DFT results

## rock-salt PbTe [Fm-3m]
PET-OMAD-S (machine-learned potential) results
bulk modulus B: 40 GPa
measured: bulk modulus 38.9 GPa (6-coordinated)

## Ta₃GeSi₅ [C2]
PET-MAD-S 1.6 (machine-learned potential) results
bulk modulus B: 163 GPa

## LaMnRuSi₂ [I4̄m2]
PET-OMat-S (machine-learned potential) results
bulk modulus B: 115 GPa

## BiAsF10 [P4/m]
PBE+D3(BJ) results
bulk modulus B: 17 GPa

## FeNiGeSi [P2₁]
SevenNet-0 (machine-learned potential) results
bulk modulus B: 150 GPa

## PtNiSi [I4̄m2]
DFT (PBE) results
bulk modulus B: 188 GPa

## SrZrPd₂Sb₂ [R3m]
SevenNet-0 (machine-learned potential) results
bulk modulus B: 58 GPa

## YNbPd [I4mm]
PET-OMat-S (machine-learned potential) results
bulk modulus B: 95 GPa

## clausthalite (PbSe)
SCAN results
bulk modulus B: 54 GPa
measured: bulk modulus 54 GPa (cubic, from single-crystal elastic constants)

## IrPd [P4/mmm]
PW91 results
bulk modulus B: 256 GPa

## Ru₄Cu₃Ag [R3̄m]
PET-OMAD-S (machine-learned potential) results
bulk modulus B: 228 GPa

## CsCl-type LiHg [Pm-3m]
AM05 results
bulk modulus B: 35 GPa

## In₂Al₂AsP₂Sb [Pm]
DFT (PBEsol) results
bulk modulus B: 64 GPa

## TiMo3CN [Imm2]
PET-OMAD-S (machine-learned potential) results
bulk modulus B: 238 GPa

## HfTi2VO8 [Pm]
MACE-MPA-0 (machine-learned potential) results
bulk modulus B: 104 GPa

## SnSi₃ [C2/m]
DFT (r2SCAN) results
bulk modulus B: 79 GPa

## zinc-blende GaSb [F-43m]
PBE+D3 results
bulk modulus B: 50 GPa
measured: bulk modulus 56 GPa (zincblende)

## Cs₃V₂CrF₁₂ [Amm2]
PET-OMat-S (machine-learned potential) results
bulk modulus B: 28 GPa

## ZrTiRe₄ [P6₃mc]
PET-OMat-S (machine-learned potential) results
bulk modulus B: 252 GPa

## MgCdZnO₃ [P3m1]
MACE-MPA-0 (machine-learned potential) results
bulk modulus B: 99 GPa

## InGa₂Al₂P₅ [Cm]
GFN1-xTB (tight binding) results
bulk modulus B: 71 GPa

## VWSi4 [C2/m]
SevenNet-l3i5 (machine-learned potential) results
bulk modulus B: 206 GPa

## AlGa₃P₂As₂ [Pm]
DFT (PBEsol) results
bulk modulus B: 78 GPa

## CdZnSSe [Pmm2]
DFT (PBE) results
bulk modulus B: 55 GPa